First-principles data

We ran DFT-PBEsol on ZrHf2N (Immm) and found that its calculated band gap is 0.00 eV. We ran DFT-HSE06 on Ti4O (Pm-3m) and found that its calculated band gap is 0.00 eV. When In3Ga2Al2N7 (I-4m2) is calculated with DFT (LDA), the calculated band gap is 0.81 eV. We ran DFT-HSE06 on Zn2PtNiSr (Cmcm) and found that its calculated band gap is 0.00 eV. When LaPdAs (P63/mmc) is calculated with DFT-HSE06, the calculated band gap is 0.00 eV. We ran DSH on Au3Na2KP2 (R-3m) (+3% shear strain between [1-100] and [0001]) and found that its calculated band gap is 1.21 eV. When SnSi2 (P3m1) (+3.6% biaxial strain in the (0001) plane, other dimensions held) is calculated with r²SCAN0, the calculated band gap is 1.12 eV. We ran HSE12 on GaFe3Sb2 (P6/mmm) and found that its calculated band gap is 0.00 eV.